Simulation summary

- Si0.5Ge0.5(100)-(2×1), with one Cl on each dimer atom, etch step Cl2(g) → Cl (held as an anion, near the surface but with no covalent bond to it) + Cl (on the site's own Si and its neighbour Ge), with the surface's Si-Ge (the named bond) parted (the first reaction of Cl2 near the Si-Ge dimer bond of (*Ge)(*GeCl)(*Si)SiCl), 1.22 nm² cell: r2SCAN+rVV10 (remark: one random arrangement of the alloy) Cl-Cl distance at the transition state, a bond that the reaction breaks 2.12 Å, ν_imag of the transition state (lower bound) 81 cm^-1
- Si(100)-(2×1), with one Cl on each dimer atom, etch step Cl2(g) → Cl (held as an anion, near the surface but with no covalent bond to it) + Cl (on the site's own Si and its neighbour Si), with the surface's Si-Si (the named bond) parted (the first reaction of Cl2 near the Si-Si dimer bond of (*Ge)2(*SiCl)SiCl; Ge in place of two of the site's Si neighbours), 1.18 nm² cell: r2SCAN+rVV10 Cl-Cl distance at the transition state, a bond that the reaction breaks 2.11 Å, ν_imag of the transition state (lower bound) 85 cm^-1